We ran rev-vdW-DF2 on an ordered monolayer of the thiol C6H5F9S (R-SH → RS* + ½ H2, R = 1H,1H,2H,2H-perfluorohexyl) on clean ruthenium (0001) surface (grafting density 3.17 molecules/nm², 2 per simulation cell) (remark: not checked against measurements) and found that its reaction energy per molecule (from the uncoated surface and the gas, negative if favourable) is -2.61 eV, its reaction energy per area (from the uncoated surface and the gas, negative if favourable) is -8.3 eV/nm² and its work function of the uncoated surface is 5.33 eV.